DFT results

pyroxmangite (MnSiO3) in P-1, No. 2, V_O⁰
functional: r2SCAN+U
vacancy-induced change in total magnetic moment: 0.00 μ_B